Ca3Zn2Al7 (R-3m) by r²SCAN => bandwidth of hyperbolic dispersion 0.00 eV, interband ε<sub>2</sub> averaged over 800–2500 nm 46
Hf<sub>5</sub>MnRh<sub>4</sub> (P4/mmm) by r²SCAN => bandwidth of hyperbolic dispersion 0.00 eV, interband ε<sub>2</sub> averaged over 800–2500 nm 23